Simulation summary

## bare Ru(0001) surface, reaction Hf(NMe2)4 → Hf(NMe2)3* + NMe2* (Hf(NMe2)4 = tetrakis(dimethylamido)hafnium) at a full inhibitor layer of HCOOH (bound by HCOOH → CHO2* + ½ H2; 7.6 per nm²), supercell area of 1.57 nm²
r²SCAN+rVV10 results
remark: not checked against measurements; from a constrained structure, not a true saddle; the inhibitors move aside, over an unknown barrier
transition-state energy (relative to the separated reactants): 3.98 eV
activation barrier (from the adsorbed state): 4.97 eV
shift of the transition-state energy by the inhibitor (inhibited less uninhibited surface, each at its best site): 7.18 eV

## pristine Cu(111), intact adsorbed GaEt3, surface coverage 1.14 nm⁻²
r²SCAN on r²SCAN+rVV10 geometries results
work function with the adsorbate: 4.37 eV

## c-Si, substitutional Tl impurity (Tl_Si), total magnetic moment 1 μB for q = 0 and 0 μB for q = -1
HISS results
remark: such barriers missed their lab check, and real ones can be far lower
classical capture barrier from the configuration-coordinate curves (electron capture at charge 0): 1.07 eV

## one Na atom adsorbed on suspended graphene with an SW(55-77) defect
RPBE on r²SCAN+rVV10 geometries results
remark: the same calculation in r2SCAN+rVV10 missed its lab check
binding energy (at its deepest site, against the free atom, positive if bound): 0.90 eV
energy relative to the free atom (at the transition state for passing through): 7.31 eV
energy relative to an adatom on the pristine sheet (at its deepest site): -0.46 eV
energy relative to an adatom on the pristine sheet (at the transition state for passing through): 7.75 eV

## amorphous InGaZnO4, O atom (bonded to 1 In, 1 Ga and 2 Zn; 3.50 Å from the defect) at an O vacancy holding one H (charge -1; as H on metal; the missing O was bonded to 1 Ga and 3 Zn; nearest metals Zn at 1.8 Å, Zn at 1.9 Å, Zn at 2.0 Å, Ga at 3.0 Å and In at 3.3 Å)
r²SCAN results
remark: such values missed their lab check; a learned potential made the glass; it may ionize in a larger cell; metals trap two of the electrons, and in HSE06 such forms are almost never as stable as charge +1
quadrupole coupling C_Q of ¹⁷O: -2.27 MHz
field-gradient asymmetry η: 0.86

## single Cu interstitial in borosilicate glass containing four B per 15 Si atoms, net charge 0, mean of per-cell minimum-energy sites
r²SCAN+rVV10 on r²SCAN geometries results
remark: not checked against measurements; the glass is a bond-switching model
solution energy (against bulk Cu): 3.50 eV
solution energy (against a free Cu atom): -0.63 eV

## elementary step TiCl4* + AlCl2* → AlCl3* + TiCl3* on the Al-terminated (110) surface of γ-TiAl
r²SCAN+rVV10//rev-vdW-DF2 results
remark: this method puts whole depositions too far uphill; the energy of spin polarization is rev-vdW-DF2's; the slab's lower magnetic state isn't used
reaction energy (each species adsorbed separately): 0.35 eV

## monoclinic HfO2, Si-O pair (Si_Hf–O_i), q = -1, S = 1/2, approximately C1 symmetry
PBEsol on HSE06 geometries results
remark: this charge is never the stable one
net spin on all the Hf atoms: 0.00 electrons
net spin on all the O atoms: 0.99 electrons
net spin on all the Si atoms: 0.01 electrons

## gas-phase dissociative electron attachment e⁻ + Ir(acac)(C2H4) → Ir(acac)⁻ + C2H4, acac: acetylacetonato
ωB97M-V//ωB97X-D3(BJ) results
remark: not checked against measurements; a ground state's spin is unsure
thermochemical threshold energy at 0 K: 1.74 eV

## 4H-SiC, As-vacancy pair (As_Si–V_C), at the h site of Si and the k site of C, spin moment 1 μB in charge state 0 and 0 μB in charge state -1
HISS results
remark: such values missed their lab check
relaxation energy (charge 0, from the geometry of charge -1): 0.64 eV
Huang Rhys factor (charge 0, from the geometry of charge -1): 19
effective phonon energy (charge 0, along the 0/-1 configuration coordinate): 31 meV
relaxation energy (charge -1, from the geometry of charge 0): 0.61 eV
Huang Rhys factor (charge -1, from the geometry of charge 0): 14
effective phonon energy (charge -1, along the 0/-1 configuration coordinate): 38 meV

## ClF3-adsorbed hydroxylated m-ZrO2 (-111) surface, 4.5 bridging OH groups/nm², coverage 0.75 per nm², reacted: split into FCl (on O) and 2 × F (on Zr), 2 Cl-F bonds opened
ωB97M-V//r²SCAN+rVV10 results
remark: not checked against measurements; other products may be lower
reactive adsorption energy from the gas (negative if exothermic): -2.87 eV

## methylated amorphous SiO2 (a model of SiOCH), with 2.8 Si-CH3 and 1.4 OH per nm², reaction O-H* + Ru(EtCp)2 → O-Ru(EtCp)* + EtCpH (Ru(EtCp)2 = bis(ethylcyclopentadienyl)ruthenium) at a full inhibitor layer of methanesulfonic acid (bound by MeSO3H + OH* → CH3SO3* + H2O; 0.7 per nm²), 1.45 nm² cell
HSE06-D3(BJ)//r²SCAN+rVV10 results
remark: not checked against measurements; one patch of a glass that a learned potential made; the slab may have a lower form
transition-state energy (relative to the separated reactants): 1.87 eV
activation barrier (from the adsorbed state): 2.64 eV
shift of the transition-state energy by the inhibitor (inhibited less uninhibited surface, each at its best site): 0.63 eV
reaction energy (from the separated reactants to the adsorbed products): 1.12 eV
reaction energy (from the separated reactants to the separated products): 2.36 eV

## Si-terminated fluorite NiSi2(111) with 8.0 C atoms per nm², deposited at random and annealed, mean of 2 samples, cut with its top layer 0.78 Å above the next (Ni) layer, 151 Å² surface cell
r²SCAN results
mean Ni-C bond length between added atoms and the substrate: 2.10 Å
mean Si-C bond length between added atoms and the substrate: 1.87 Å

## Mo3Si [Pm-3n], randomly placed Si vacancies, 12.0 per 100 lattice sites, or 48% of the Si sites
PBEsol results
shortest distance from Si to the nearest Si: 4.05 Å
shortest distance from Si to the nearest Mo: 2.64 Å
shortest distance from Mo to the nearest Mo: 2.31 Å

## gaseous HfCpH, name: (cyclopentadienyl)hydridohafnium
PBE0-D3(BJ)//ωB97X-D3(BJ) results
remark: a ground state's spin is unsure; a structure keeps a stray imaginary mode
electronic energy of the triplet relative to the singlet: 0.00 eV

## isolated neutral Se–Cd atom pair, different orbitals for different spins, lowest state found
scalar-relativistic r²SCAN results
net number of unpaired spins (0.3 Å apart): 0.00
net number of unpaired spins (0.35 Å apart): 2
net number of unpaired spins (0.45 Å apart): 2
net number of unpaired spins (0.6 Å apart): 2
net number of unpaired spins (0.8 Å apart): 0.00
net number of unpaired spins (0.9 Å apart): 0.00

## reactant complex for gas-phase oxidative addition of NH3 to Co(CO)2(NO) to give CoH(NH2)(CO)2(NO), spin-zero state
ωB97X-D3(BJ) results
remark: spin-contaminated
N-H distance (bond that the reaction breaks): 1.01 Å
N-H Mayer bond order (bond that the reaction breaks): 0.99
Co-N distance (bond that the reaction forms): 2.13 Å
Co-N Mayer bond order (bond that the reaction forms): 0.33
Co-H distance (bond that the reaction forms): 2.65 Å
Co-H Mayer bond order (bond that the reaction forms): 0.00

## amorphous indium gallium zinc oxide with an atomic ratio of In:Ga:Zn = 1:1:2, O atom (bonded to 1 In, 2 Ga and 1 Zn; 3.19 Å from the defect) at an O vacancy (charge +2; the missing O was bonded to 2 In and 1 Ga; nearest metals In at 2.2 Å, Ga at 2.5 Å, In at 2.5 Å, Zn at 3.4 Å and In at 3.9 Å)
r²SCAN results
remark: such values missed their lab check; a learned potential made the glass; includes a lasting rearrangement of the glass
quadrupole coupling C_Q of ¹⁷O: 3.27 MHz
field-gradient asymmetry η: 0.15

## Ge(111), with one H on each top Ge atom, after replacing 7.2 H per nm² by I, reaction H(surface) + 1/2 I2(g) → I(surface) + 1/2 H2(g), 1.25 nm² cell
RPBE//r²SCAN+rVV10 results
remark: r2SCAN+rVV10 missed its lab check on metals
mean reaction energy (from zero up to this coverage): -0.42 eV

## the Σ9 (11 11 -1)/(-1-11)[1-10] asymmetric tilt grain boundary in fcc Rh
r²SCAN results
remark: not checked against measurements
work of separation: 3.59 J/m²

## bare TiN(100), reaction AlHMe2 → AlMe2* + H* (AlHMe2 = hydridodimethylaluminium), 1.16 nm² cell, gas at 10 Pa
transition-state theory on optB88-vdW//r²SCAN+rVV10 results
remark: r2SCAN+rVV10 missed its lab check on sticking probabilities; with estimated vibrations
log10 of the rate constant of the reaction from the adsorbed state in s⁻¹ (250 °C): -3.9

## cyclo[C(CH2CH3)(SiH3)CHCHCHCH](ad) → C2H5C5H4(ad) + SiH3(ad) reaction on the Ni termination of δ-Ni2Si(100) (unit cell with b < a < c)
optB88-vdW//rev-vdW-DF2 results
remark: the same calculation in rev-vdW-DF2 missed its lab check; it probably has a faster way to split
activation barrier from the adsorbed reactant: 1.32 eV
energy of the transition state relative to the gas-phase reactant: -1.55 eV

## HNEtMe adsorbed on amorphous Al2O3 with 7.2 OH per nm², coverage 0.90 per nm², intact
HSE06-D3//r²SCAN+rVV10 results
remark: not checked against measurements; one small patch, and a learned potential made the glass; the surface is metastable, as it has a lower form
adsorption energy (negative if bound): -1.45 eV

## lacunar spinel Ta4GaSe8, geometry optimized at the r²SCAN level
HSE06 + Boltzmann transport with a constant mean free path results
remark: not checked against measurements
transverse orbital magnetoresistance Δρ/ρ (averaged over three axes, with field times mean free path at 100 T nm): 0.88 %
transverse orbital magnetoresistance Δρ/ρ (averaged over three axes, with field times mean free path at 1000 T nm): 29 %
longitudinal orbital magnetoresistance Δρ/ρ (averaged over three axes, with field times mean free path at 100 T nm): 0.17 %
longitudinal orbital magnetoresistance Δρ/ρ (averaged over three axes, with field times mean free path at 1000 T nm): 3.0 %